First-principles data

1. O2Zr [P42/nmc], neutral V_O, simulation box of 48 atoms: PBEsol greatest distance moved by any host atom 0.146 Å